DFT results

Compound & System & Functional & Minimum interatomic distance between Hf of the adsorbed molecule and H of the inhibitor layer [angstrom] & h(Hf) of the precursor above the uppermost heavy atom of the unperturbed layer [angstrom] & net charge of the adsorbed molecule by Bader charge analysis [e] \\
\hline
bare Ru(0001) & HfCl4 adsorbed on a full inhibitor layer of 1-octanethiol (bound by OctSH → C8H17S* + ½ H2; 5.7 per nm²), 1.57 nm² cell & r2SCAN+rVV10 & 2.88 & 3.5 & -0.04 \\